Task: estimate the LAK on r²SCAN geometries result for an In atom (neighbours O at 2.07, 2.12, 2.18 and 2.34 Å; nearest metal Ga at 3.28 Å; 2.12 Å from the defect) with the most spin in its sphere at an O vacancy with one H 2.6 Å away (charge 0; as H on metal; the missing O was bonded to 4 In; the metals nearest to the vacant site are In at 2.1 Å, In at 2.2 Å, In at 2.6 Å, In at 2.7 Å and Ga at 3.6 Å) in amorphous InGaZnO4 of low density (5.53 g/cm³) (remark: a learned potential made the glass; this form is never the stable one in HSE06).
Answer: net s spin on the atom (in its PAW sphere) 0.095 electrons, net p spin on the atom (in its PAW sphere) 0.090 electrons and net d spin on the atom (in its PAW sphere) 0.005 electrons